Task: estimate the DD-PBE0 on HSE06 geometries result for magnesium-site gallium paired with an interstitial hydrogen atom in MgO (charge +1, spin 1/2, about C4v symmetry, nucleus: Mg with 6 O at 1.93 to 2.12 Å, 2.97 Å from the atom with the most spin) (remark: this charge is never the stable one).
Answer: quadrupole coupling eQVzz/h of ²⁵Mg -6.80 MHz and net spin on the atom (in its Voronoi cell) 0.013 electrons